Simulation summary

1. C40 VSi2 (space group P6222), +1% uniaxial strain along [0001]: r2SCAN meta-GGA mean transverse normal strain -0.164 %